DFT results

compound & symmetry & case & theory & remark & result \\
\hline
Mo(PF$_2$)$_2$(PF$_3$)$_2$* dissociation into Mo(PF$_2$)(PF$_3$)$_2$* and PF$_2$* on Mo(110) & - & - & optB88-vdW//rev-vdW-DF2 & this method puts whole depositions too far uphill & ΔE$_r$ (each adsorbed species calculated separately) 0.23 eV \\
HiPr-amd adsorbed on Ni/Si-terminated NiSi(111) & - & HiPr-amd: N,N'-diisopropylacetamidine & rev-vdW-DF2 & this method missed its lab check & adsorbate binding energy (negative = attractive) -2.34 eV; formation energy (gas-phase references: CH$_4$, NH$_3$, H$_2$) 4.36 eV \\
the gas-phase dissociative electron attachment e⁻ + Bi(OH)3 → Bi(OH)2⁻ + OH & - & - & B2GP-PLYP-D3(BJ)//ωB97X-D3(BJ) & not checked against measurements & thermodynamic energy threshold E$_{thr}$ at 0 K 2.07 eV \\
silanol-terminated SiO$_2$ (α-cristobalite, (101) face) with 4.9 single ≡Si–OH sites per nm² & - & C atom (in C9H17HfN2; bonded to H, 2 C and Hf; one of 5 alike) of the adsorbed product of the step O-H* + HfCp(NMe2)3 → O-Hf(C5H5)(NMe2)2* + HNMe2, at a coverage of 0.61/nm² & HSE06 ΔSCF on r2SCAN+rVV10 geometries & not checked against measurements; the product may have lower forms & shift in carbon 1s binding energy from that of carbon bonded to H, 2 C and Hf in gaseous cyclopentadienyltris(dimethylamido)hafnium 0.37 eV \\
SiC & F-43m & interstitial Cu at the extrinsic stacking fault on (111), charge +1 & DFT-r2SCAN & - & Bader charge of Cu at the lowest-energy site in or adjacent to the fault 0.32 e; nearest-neighbor distance of Cu at the lowest-energy site in or adjacent to the fault 1.964 Å; copper Bader net charge away from the fault (bulk-like site) 0.32 e; shortest interatomic distance to Cu at a site far from the fault 1.968 Å \\
amorphous oxide of Ga and Zn in the atomic ratio 2:1 & - & O atom (bonded to 1 Ga and 3 Zn; 2.83 Å from the defect) at an O vacancy holding one H (charge -1; as H on metal; the missing O was bonded to 2 Ga and 1 Zn; nearest metals Ga at 1.4 Å, Zn at 1.5 Å, Ga at 2.1 Å, Zn at 3.1 Å and Ga at 3.3 Å) & DFT-r2SCAN & such values missed their lab check; a learned potential made the glass; metals trap two of the electrons, and in HSE06 such forms are almost never as stable as charge +1 & ¹⁷O C_Q -1.95 MHz; asymmetry η$_Q$ of the quadrupole coupling tensor 0.43 \\
amorphous InGaZnO$_4$ & - & In atom (with a share of the trapped electrons; neighbours O at 2.08, 2.10 and 2.11 Å; nearest metal In at 2.95 Å; 6.15 Å from the defect) at an O vacancy holding one H (charge -1; as H on metal; the missing O was bonded to 3 In; nearest metals In at 1.9 Å, In at 2.0 Å, In at 2.2 Å, Zn at 3.0 Å and In at 3.1 Å) & LAK on r2SCAN geometries & such values missed their lab check, which had only other elements; a learned potential made the glass; it may ionize in a larger cell; metals trap two of the electrons, and in HSE06 such forms are almost never as stable as charge +1 & ¹¹⁵In nuclear quadrupole coupling constant (C_Q) 136 MHz; asymmetry η$_Q$ of the quadrupole coupling tensor 0.16 \\
dissociation of adsorbed SiI$_2$CH$_3$ into SiICH$_3$* and I* on Si-terminated Mo$_3$Si(110) & - & - & optB88-vdW//rev-vdW-DF2 & not checked against measurements & ΔE$_r$ (each adsorbed species calculated separately) 0.03 eV \\
vapor-phase ligand metathesis of MoO$_2$Br$_2$ with SiH$_2$Cl$_2$ giving MoH(O)$_2$Br and SiHBrCl$_2$ & - & - & ωB97X-D3(BJ) & - & Mo–H internuclear separation for the new bond in the first-listed product 1.70 Å; MBO(Mo–H) for the new bond in the first product 0.93; Hirshfeld charge of Mo in the first product 0.83 e; d(Si–Br) of the new bond in the second product 2.19 Å; Mayer bond order between the newly bonded Si and Br atoms in the second product 1.21; Hirshfeld partial charge q(Si) in the second product 0.33 e \\
tetragonal (P42/nmc) ZrO2 with Sc on 6.25% of the cation sites and F on 3.12% of the anion sites & - & stress-free, one quasi-random Zr30Sc2O62F2 cell & r2SCAN+rVV10 & - & effective coordination number around F 2.7; mean bond length around F 2.210 Å \\
gas-phase reaction SiCl3(NEt2) → SiCl2(NEt2) + Cl & - & - & a collision-limit estimate on ωB97M-V//PBE0-D3(BJ) & not checked against measurements & log10 k$_∞$ (s⁻¹), upper bound, 200 °C -34.5; log10 k$_∞$ (s⁻¹), upper bound, 300 °C -25.5; log10 k$_∞$ (s⁻¹), upper bound, 400 °C -19.1 \\
perovskite CaZrO3 & - & (001) film at -2% biaxial strain, space group P21/m, pseudocubic axes a ≤ b & DFT (LDA) & the same calculation in PBEsol on the r2SCAN+rVV10 structure missed its lab check & ε$_∞$,aa 4.73; optical dielectric constant along the b axis 4.62; c-axis electronic dielectric constant 4.75 \\
wet-etch reaction in which aqueous OH⁻ cleaves the Si-N bond of SiH$_3$-NHSiH$_3$ (a molecular model of polysilazane or H-rich nitride) & - & microsolvated by 3 extra waters, 1 mol/L etchant, associative route & ωB97M-V/C-PCM//B3LYP-D4 & this method missed its lab check & ΔG$_{RC}$ relative to isolated reactants (T = 25 °C) 33.9 kJ mol⁻¹; ΔG of TS1 for Si-O bond formation at 25 °C with respect to the separate reactants 39.8 kJ mol⁻¹; ΔG(separated reactants → intermediate adduct) at 25 °C 14.9 kJ mol⁻¹; ΔG(TS2, Si–N cleavage + H transfer) vs. separated reactants at 25 °C 42.3 kJ mol⁻¹; free energy of the product complex with respect to the isolated reactants at 25 °C -32.6 kJ mol⁻¹ \\
the reaction AlF3* → AlF2* + F* on Rh(111) & - & - & rev-vdW-DF2 & - & length of the breaking Al-F bond in the transition state 2.74 Å; magnitude of the imaginary frequency at the transition state in the rigid-slab approximation 98 cm^-1; net Bader charge of the adsorbate at the transition state -0.02 e; ZPE correction to the forward barrier -0.04 eV \\
(2×1)-reconstructed Si(100) surface with one Si–OH and one Si–H per dimer, all Si–OH on the same side of the row & - & O atom (in CH2O2; bonded to H and C) of reacted HCOOH (inserted into a surface Si-Si bond), at a coverage of 0.85/nm² & PBEsol ΔSCF on r2SCAN+rVV10 geometries & other products may be lower & binding energy E$_b$ of the oxygen 1s level with respect to the vacuum level of the surface without adsorbates (calibrated to one measured line) 537.46 eV \\
F-decorated O vacancy near the interface of amorphous HfO$_2$ on amorphous SiO$_2$ & - & 1.2 Å from interface 1 on the amorphous HfO$_2$ side & DFT-r2SCAN & one site in one model; shallow levels aren't counted; includes a wider rearrangement of the stack & charge state stable throughout the band gap of amorphous HfO$_2$ 1 e \\